{"compound": "Al2PAs", "space_group": "No. 160", "system": "(11-20) in-plane biaxial strain of +0.75%", "method": "HSE06@PBE", "calculated smallest direct gap [eV]": 2.934}
{"compound": "SnSi7", "space_group": "No. 156", "method": "GFN1-xTB (tight binding)", "remark": "doubtful: the gap is so narrow that the bands may be crossed or inverted", "calculated smallest direct gap [eV]": 0.392}